gas-phase reaction CH3NH2 → CH2NH + H2
functional: CCSD(T)//PBE0-D3(BJ)
remark: the same calculation in ωB97M-V missed its lab check on main-group barriers
Eyring activation enthalpy at 298 K (single step): 432.4 kJ/mol

gas-phase dissociation TeH(SMe) → TeH + SMe
functional: CCSD(T)//ωB97X-D3(BJ)
remark: not checked against measurements
0 K bond dissociation energy: 2.02 eV

Si3Ge (P-4m2) with N on 4.17% of the Si sites (1.5×10²¹ cm⁻³), ordered alloy, periodic array of neutral dopants, site beside 4 Si, at the undoped r2SCAN lattice, site symmetry m
functional: r2SCAN meta-GGA
remark: not checked against measurements; another form is close in energy, and other methods may prefer it
average linear lattice strain if the cell were allowed to relax: -0.881 %
fractional change in the c lattice constant if the supercell were relaxed: -0.949 %
lattice strain perpendicular to the c axis upon cell relaxation: -0.846 %
Δa/a per unit doping concentration: -5.84 Å3
calculated Eg(strained) − Eg(unstrained) for the dopant-induced lattice strain alone: -0.054 eV

aqueous conversion of [RuO2(H2O)4]²⁺ (octahedral, triplet) to [RuO(OH)2(H2O)3]²⁺ (octahedral, singlet), reaction balanced with liquid water
functional: PBE0-D3(BJ)/SMD//B3LYP-D4 with no outer waters
remark: not checked against measurements
ΔG⦵ at 25 °C: 21.9 kJ/mol

protonolysis reaction NiCl2(g) + N2H4(g) → Ni(NH2NH)Cl(g) + HCl(g)
functional: collision-limit rate theory on ωB97M-V//ωB97X-D3(BJ)
remark: this method missed its lab check on rates; no saddle was found, and the real rate may be far lower; a ground state's spin is unsure; the pair may be trapped as a complex
upper limit to log₁₀ k at 100 °C (high-pressure limit, k in cm³ molecule⁻¹ s⁻¹): -15.9
upper limit to log₁₀ k at 200 °C (high-pressure limit, k in cm³ molecule⁻¹ s⁻¹): -14.3
upper limit to log₁₀ k at 300 °C (high-pressure limit, k in cm³ molecule⁻¹ s⁻¹): -13.2
upper limit to log₁₀ k at 400 °C (high-pressure limit, k in cm³ molecule⁻¹ s⁻¹): -12.5

Si(111) surface with each topmost Si atom bonded to one H atom, etch step (*Si)GeBr3 + HCl(g) → *SiH + GeBr3Cl(g) (HCl breaking the last Ge-Si back bond), 1.15 nm² supercell
functional: transition-state theory on r²SCAN+rVV10
remark: this method missed its lab check on barriers
log10 of the forward rate per vacant site (s⁻¹) from the gas at a reactant partial pressure of 1 Torr and 25 °C: -33.9
log10 of the forward rate per vacant site (s⁻¹) from the gas at a reactant partial pressure of 1 Torr and 250 °C: -18.2
log10 of the forward rate per vacant site (s⁻¹) from the gas at a reactant partial pressure of 1 Torr and 600 °C: -9.6
log10 k (k in s⁻¹, reaction from the adsorbed state, 25 °C): -28.6
log10 k (k in s⁻¹, reaction from the adsorbed state, 250 °C): -11.4

clean TiN(100), reaction HCOOH → O2CH* + H* (by O-H scission, with the H going to the surface's N), 1.16 nm² surface unit cell
functional: optB88-vdW//r²SCAN+rVV10
remark: not checked against measurements
ΔEr for forming the adsorbed products from the non-interacting reactants: -1.70 eV

Ti–N bond scission by H3PO4(aq) in the Ti(OH)3-NH2 cluster model of an oxidized Ti nitride surface, microsolvated by 3 additional H2O, etchant at 1 M, associative route (new group binds the metal first), not the lowest identified
functional: ωB97M-V/C-PCM//B3LYP-D4
remark: this method missed its lab check; the metal has fewer neighbors than in many solids, so may react far more easily than its film; the metal may hold too few waters; ωB97M-V's barriers on metals are below measured ones
activation free energy at 25 °C (largest rise from the reactants or any earlier minimum): 49.6 kJ/mol